{"compound": "a 6-atom Mn cluster on α-cristobalite SiO2(101) with 4.9 single silanols per nm²", "system": "lowest form found, unreacted with the surface", "method": "DFT (PBEsol)", "remark": "the same calculation in r2SCAN+rVV10 missed its lab check; may include a change of the surface itself; a much lower form may have been missed; rests on an intact structure that is metastable against reacting with the surface; the flat form may be barely stable, or a saddle; its magnetic state differs between methods; the flat form isn't level", "energy per atom to break the cluster up completely into isolated adatoms on the surface [eV]": 1.55, "binding energy of one atom to the rest of the adsorbed cluster, relative to an isolated adatom (positive if bound) [eV]": 2.59, "binding energy per atom relative to free atoms (positive = bound) [eV]": 2.04, "E_frag (4 + 2 atoms, fragments adsorbed) [eV]": 4.14, "E_frag (3 + 3 atoms, fragments adsorbed) [eV]": 4.72}
{"compound": "rock-salt MgO", "system": "F_O, charge +1, no free-carrier scattering, 1e20 defects/cm³, 300 K, relaxation-time approximation", "method": "HSE06 (partly with r2SCAN force constants) + T-matrix and Boltzmann transport", "remark": "the same calculation in r2SCAN missed its lab check on dopants that give free carriers; the defect's scattering is probably a little low", "frequency below which phonons carry 50% of the heat [THz]": 6.1, "MFP below which phonons contribute 50% of the lattice thermal conductivity [nm]": 39}
{"compound": "a 2-atom Pd cluster on TiN(111), with a full layer of NH in the places of the next N", "system": "lowest form found, unreacted with the surface", "method": "RPBE", "remark": "the same calculation in r2SCAN+rVV10 missed its lab check; this method wrongly makes the bulk metal magnetic; an idealized termination; the flat form isn't level", "E_form per atom (vs. bulk metal) [eV]": 2.21}
{"compound": "reaction of [TaO(OH)3(H2O)2] with C3H7NO3 in water to give [Ta(C3H6NO3)(OH)4] and 2 H2O", "system": "ligand, in any protonation state: L-serinate", "method": "r2SCAN-D4/SMD//B3LYP-D4 with no outer waters", "remark": "not checked against measurements, and ωB97M-V/SMD's mean absolute error on binding constants is 8.1 log units", "log K value for the reaction at 25 °C": 7.7}
{"compound": "zinc-blende GaP", "space_group": "F-43m", "system": "interstitial P, charge 0, spin 1/2, about Cs symmetry, nucleus: P with 4 Ga at 2.33 to 2.37 Å, 4.66 Å from the atom with the most spin, mean of 2 alike", "method": "DD-PBE0 on HSE06 geometries", "remark": "the isotropic part lacks core polarization", "isotropic ³¹P hyperfine coupling constant [MHz]": 75.0, "³¹P anisotropic hyperfine coupling constant b (A∥ = a + 2b) [MHz]": 10.6}
{"compound": "amorphous Al2O3 with 7.2 OH per nm²", "system": "O atom (bonded to C and Al, and to Al of the surface) of intact adsorbed AlMe2(OiPr), coverage 0.90 per nm²", "method": "r2SCAN on r2SCAN+rVV10 geometries", "remark": "one small patch, and a learned potential made the glass; the surface is metastable, as it has a lower form; a bond of the surface opens", "Bader charge on O in the ground state [e]": -1.43, "QTAIM charge of O in the presence of the core hole, including the hole's charge [e]": -0.83, "increase in the adsorbate's Bader electron population with the core hole (an overestimate of the charge transfer)": 0.12}
{"compound": "a-InGaZnO (In:Ga:Zn = 2:1:1)", "system": "O atom (bonded to 2 In and 1 Ga at 1.83 to 2.21 Å), defect-free, quenched sample 5", "method": "LAK on r2SCAN geometries", "remark": "such values missed their lab check; a learned potential made the glass", "C_Q(¹⁷O) [MHz]": 4.65}
{"compound": "a-InGaZnO (In:Ga:Zn = 5:1:3)", "system": "O vacancy (charge +1; the missing O was bonded to 2 In, 1 Ga and 1 Zn; nearest metals Ga at 2.1 Å, In at 2.2 Å, In at 2.5 Å, Zn at 2.5 Å and In at 3.5 Å)", "method": "HSE06 hybrid DFT", "remark": "not checked against measurements; a learned potential made the glass; the structure isn't a minimum in HSE06; it may ionize in a larger cell", "energy relative to the average of the states with one more and one fewer electron (positive means this form is never stable) [eV]": 0.54}
{"compound": "cubic RhAl", "space_group": "#221", "system": "N interstitial migration", "method": "r2SCAN+rVV10 + harmonic transition-state theory on rescaled r2SCAN geometries and vibrations", "remark": "not checked against measurements; most of the impurity would be trapped at vacancies, so a measured diffusivity would be lower", "common logarithm of the diffusion constant in m² s⁻¹ at 100 °C": -9.1, "common logarithm of the diffusion constant in m² s⁻¹ at 400 °C": -8.1, "common logarithm of the diffusion constant in m² s⁻¹ at 800 °C": -7.7, "effective activation energy of diffusivity, −kB d(ln D)/d(1/T), at 400 °C [eV]": 0.16, "log₁₀ of the diffusivity prefactor in m²/s at 400 °C": -7.0}
{"compound": "gas-phase electron–CClBrI collision process yielding the CBrI⁺ fragment ion, a neutral Cl atom and 2 free electrons", "method": "r2SCAN-D4//ωB97X-D3(BJ)", "remark": "not checked against measurements", "0 K thermochemical limit for the reaction [eV]": 11.41}
{"compound": "Cl solute at the Σ5(310)[001] STGB in fcc Ir", "system": "one solute atom per 0.94 nm²", "method": "DFT (PBEsol)", "remark": "the same calculation in r2SCAN missed its lab check", "min E_seg vs. substitutional solute in bulk Ir (E_seg < 0: segregation favored) [eV]": -2.13}
{"compound": "bare (001) surface of monoclinic HfO2", "system": "surface Hf atom (bonded to 5 O, and to 2 Cl of the adsorbate; 0.7 Å below the adsorbate-free surface's top heavy atom) beside reacted TiCl4 (split into Cl3Ti (on Hf and O) and Cl (on Hf)), coverage 0.95 per nm²", "method": "r2SCAN ΔSCF on r2SCAN+rVV10 geometries", "remark": "its lab check passed, but had no case like this; the surface is metastable, as it has a lower form; its calibration, in a metal, may not carry over; other products may be lower; less sure for a transition metal in a compound", "EB(Hf 4f7/2) (adsorbate-free surface E_vac = 0, calibrated to one experimental line) [eV]": 22.21}